{"formula": "BaAl₄O₇", "sg": "P6₃/m, no. 176", "xc": "HISS", "elastic modulus C44 [GPa]": 93.57, "maximum zone-centre phonon frequency ω_max of the modelled cell [1/cm]": 904.2, "Poisson's ratio (Hill)": 0.263, "longitudinal wave speed cL in a polycrystal [km s⁻¹]": 8.431, "polycrystalline transverse sound velocity [km s⁻¹]": 4.783, "elastic-constant Debye temperature TD [K]": 703.4}
{"formula": "ScRh₂NiB", "sg": "P4/mmm, no. 123", "case": "neutral boron vacancy, 30-atom supercell, referenced to the pure elements", "xc": "hybrid DFT (HSE06)", "remark": "doubtful: it includes the strain energy of another functional's geometry", "E_form [eV]": 2.0}
{"formula": "Ni₄Si", "sg": "I4/m, no. 87", "xc": "hybrid DFT (HSE06)", "mean density of states in a window of roughly ±0.2 eV centred on EF [states/eV per atom]": 0.519}
{"formula": "gamma-GaSe", "case": "tantalum at the selenium position (site 1 of 2), doped with 12.5% tantalum", "xc": "r2SCAN+rVV10", "total magnetization of the cell [Bohr magnetons]": 1, "maximum local spin moment [Bohr magnetons]": 0.799}
{"formula": "MgScPt", "sg": "Pnma", "case": "(001) surface, 16.5 Å film", "xc": "hybrid DFT (HSE06)", "calculated bandgap [eV]": 0.0}
{"formula": "Ni8CuAg5", "sg": "Amm2", "xc": "EAM (force field)", "shear modulus (VRH average) [GPa]": 35.99, "Young's modulus (Voigt–Reuss–Hill average) [GPa]": 97.72, "maximum zone-centre phonon frequency ω_max of the modelled cell [1/cm]": 250.2, "Ni₄Cu₃–Ni₄Ag₃ mixing energy (I4/mmm endmembers as reference) [meV atom⁻¹]": 16.35, "Poisson's ratio (Hill)": 0.357, "longitudinal wave speed cL in a polycrystal [km s⁻¹]": 4.171}
{"formula": "CoPtNi₂", "sg": "P4/mmm, no. 123", "xc": "DFT (PBEsol)", "mean density of states in a window of roughly ±0.4 eV centred on EF [states/eV per atom]": 1.346, "spin polarization around the Fermi energy [%]": -60.52, "shear modulus (VRH average) [GPa]": 113.0, "Young's modulus (Voigt–Reuss–Hill average) [GPa]": 292.7, "elastic modulus C11 [GPa]": 340.3, "elastic modulus C12 [GPa]": 183.2}
{"formula": "W₂TiMoTe₈", "sg": "P1, no. 1", "case": "neutral tellurium vacancy (site 3 of 4), 24-atom supercell, referenced to the pure elements", "xc": "DFT (LDA)", "remark": "doubtful: it includes the strain energy of another functional's geometry", "E_form [eV]": 3.5}
{"formula": "Sr₂AgCuAs₂", "sg": "Amm2, no. 38", "xc": "DFT (r2SCAN)", "length of lattice vector a [Å]": 8.471, "unit cell dimension b [Å]": 4.409, "lattice parameter c [Å]": 7.635, "volumetric mass density [g/cm^3]": 5.782, "average nearest-neighbour interatomic distance [Å]": 2.795, "mean bond length at the As site for 3-fold coordination [Å]": 2.545}
{"formula": "ZrTiTe₄", "sg": "P2/m, no. 10", "case": "molybdenum at the zirconium position, sublattice concentration 1/4", "xc": "SCAN+rVV10", "mean density of states in a window of roughly ±0.4 eV centred on EF [states/eV per atom]": 0.343, "spin polarization around the Fermi energy [%]": 14.17, "total magnetization of the cell [Bohr magnetons]": 2.763, "maximum local spin moment [Bohr magnetons]": 2.104}
{"formula": "Nb₄Ir₃Rh", "sg": "Pmmm, no. 47", "case": "neutral iridium vacancy (next to 2 Ir, 8 Nb and 2 Rh), 32-atom supercell, referenced to the pure elements", "xc": "DFT (PBEsol)", "E_form [eV]": 3.4}
{"formula": "Ti₃TaC₂As₂", "sg": "P3m1, no. 156", "case": "nitrogen at the carbon position (next to 6 Ti), sublattice concentration 1/8", "xc": "OFR2", "remark": "doubtful: it includes the strain energy of another functional's geometry", "substitution energy [eV]": -1.8}
{"formula": "Ag₇Cu₂ (0001) surface", "sg": "R3̄, no. 148", "case": "13.6 Å thick film", "xc": "HISS", "calculated bandgap [eV]": 0.0}
{"formula": "HfZrSbAs", "sg": "P6₃mc, no. 186", "case": "neutral antimony vacancy, supercell size: 32 atoms", "xc": "r2SCAN+rVV10+SOC", "mean density of states in a window of roughly ±0.4 eV centred on EF [states/eV per atom]": 0.385}
{"formula": "CdBi2", "sg": "I4122", "case": "In substituting for Cd, 1 in 8", "xc": "r2SCAN+SOC", "mean density of states in a window of roughly ±0.4 eV centred on EF [states/eV per atom]": 0.213}
{"formula": "SrCoGa₅", "sg": "P4/mmm, no. 123", "case": "aluminum at the gallium position (12-fold site), sublattice concentration 1/20", "xc": "DFT (PBEsol)", "substitution energy [eV]": 0.3}
{"formula": "InAu₇Ge₂", "sg": "I4/mmm, no. 139", "xc": "DFT (r2SCAN)", "incompressibility [GPa]": 110}
{"formula": "CuSbS₂", "sg": "P1̄, no. 2", "case": "nickel at the copper position (2-fold site), sublattice concentration 1/8", "xc": "hybrid DFT (HSE06)", "calculated widest band gap in the vicinity of the Fermi level [eV]": 1.293, "calculated energy gap between occupied and unoccupied states [eV]": 1.293, "total magnetization of the cell [Bohr magnetons]": 1, "maximum local spin moment [Bohr magnetons]": 0.885, "experiment": "undoped CuSbS2 (Pnma): band gap 1.5 eV"}
{"formula": "MgBeZn₂Te₄", "sg": "P3m1, no. 156", "case": "neutral beryllium on the zinc site (site 1 of 2), 32-atom supercell, referenced to the pure elements", "xc": "DFT (PBEsol)", "E_form [eV]": 0.2}
{"formula": "MnC₄N₆", "sg": "P4₂/mnm, no. 136", "case": "oxygen at the nitrogen position (next to 1 C), sublattice concentration 1/24", "xc": "hybrid DFT (HSE06)", "remark": "not the ground state", "substitution energy [eV]": -0.9}
{"formula": "Te₂Se", "sg": "P6₃mc, no. 186", "case": "2D sheet, N = 2 layers", "xc": "r2SCAN+D3(BJ)", "directional harmonic mean hole mass ⟨1/mh*⟩⁻¹ [m_0]": 1.150}
{"formula": "Ga₇P₂As₅", "sg": "I4̄m2, no. 119", "case": "tellurium at the arsenic position (site 3 of 3), sublattice concentration 1/10", "xc": "DFT (LDA)", "calculated widest band gap in the vicinity of the Fermi level [eV]": 0.495, "calculated energy gap between occupied and unoccupied states [eV]": 0.000}
{"formula": "HfNbTe₄", "sg": "P3̄m1, no. 164", "case": "neutral niobium vacancy, 24-atom supercell, referenced to the pure elements", "xc": "r2SCAN+rVV10", "remark": "doubtful: it includes the strain energy of another functional's geometry", "E_form [eV]": 2.4}
{"formula": "ZrTe3", "sg": "P21/m", "case": "I substituting for Te (site 1 of 3), 1 in 24", "xc": "rVV10", "substitution energy [eV]": -0.5}